AuIn3As2S2 (P-4m2) | DFT (LDA) (remark: without LO-TO splitting) | highest Γ-point phonon frequency 289 1/cm
C6H6AlIO2 (P-1) | optB86b-vdW | calculated smallest valence-to-conduction band gap at the same k-point 3.142 eV
HfTi4N5 (I4/mmm), +2.25% uniaxial strain along [110], other dimensions held | BEEF-vdW | DOS near EF (about ±0.2 eV) 0.452 states/eV per atom
CuNCO (P2_1/m) | PET-OMat-S+D3(BJ) (machine-learned potential) | volume per atom 13.3 A^3/atom
Sr2In2S5 (Ima2) | DFT (r2SCAN) | harmonic mean of the directional hole effective masses 0.506 m_0
YOBr (R-3m) | DFT (LDA) | harmonic mean of the directional hole effective masses 2.168 m_0
Ca2Ga2O5 (Ima2), -2% biaxial strain parallel to (001) | DFT (PBEsol) (remark: doubtful) | harmonic mean of the directional hole effective masses 0.962 m_0
Ti8SiC3 (R-3m) | DFT (PBEsol) | reflectivity at 589 nm 45.83 % | n at 589 nm 2.809 | n at 193 nm 1.311 | k (193 nm) 2.383